Computed values

A Ga substitutional on Sc (next to 3 As, 2 S and 1 Sb) in Sc6SbAs3S2 (P-1, triclinic) (1 in 18) was studied in hybrid DFT (HSE06), where its substitution energy equals 3.05 eV.
A Sc substitutional on Pt in AlCuPt2 (P4/mmm, tetragonal) (1 in 16) was studied in r2SCAN+SOC (remark: doubtful: it includes the strain energy of another functional's geometry), where its substitution energy equals 0.37 eV.
A S substitutional on O in anti-ThCr2Si2-type BiLa2O2 (1 in 10) was studied in hybrid DFT (HSE06), where its substitution energy equals 4.04 eV.
Within PBEsol+D3(BJ), a Pb substitutional on Bi (site 2 of 3) in Bi3AgO4Br2 (Amm2, orthorhombic) (1 in 9) (remark: doubtful: it includes the strain energy of another functional's geometry) is found to have a substitution energy of 1.01 eV.